Calculated properties

A N dopant on an O site next to a N dopant on an O site in baddeleyite-type hafnium dioxide (charge +1, spin 1/2, on the O site with 3 Hf at a mean 2.08 Å and the O site with 3 Hf at a mean 2.08 Å, about C1 symmetry, nucleus: Hf with 5 O at 2.09 to 2.17 Å and 2 N at 2.10 to 2.19 Å, 2.1 Å from the atom with the most spin) was studied in DD-PBE0 on HSE06 geometries (remark: the isotropic part lacks core polarization), where its isotropic component of the ¹⁷⁷Hf hyperfine tensor equals -10.1 MHz and its axial part (A∥ − A_iso)/2 of the ¹⁷⁷Hf hyperfine tensor equals 1.59 MHz. A N dopant on an O site in HfZrO₄ (HZO) in Pc, #7 (polar orthorhombic phase, Hf and Zr in alternate (001) planes, charge +2, spin 1/2, on the O site with 2 Hf and 1 Zr at a mean 2.11 Å, about C1 symmetry, nucleus: Hf with 7 O at 2.07 to 2.28 Å, 3.1 Å from the atom with the most spin) was studied in PBEsol on HSE06 geometries (remark: the isotropic part lacks core polarization), where its isotropic component of the ¹⁷⁷Hf hyperfine tensor equals 23.3 MHz and its axial part (A∥ − A_iso)/2 of the ¹⁷⁷Hf hyperfine tensor equals 2.97 MHz. Within HSE06, a N dopant on an O site in zircon-type hafnium orthosilicate (charge 0, spin 1/2, about Cs symmetry, nucleus: Hf with 7 O at 2.11 to 2.31 Å and 1 N at 2.27 Å, 2.27 Å from the atom with the most spin) (remark: the isotropic part lacks core polarization) is found to have an isotropic component of the ¹⁷⁷Hf hyperfine tensor of -17.0 MHz and an axial part (A∥ − A_iso)/2 of the ¹⁷⁷Hf hyperfine tensor of -0.59 MHz.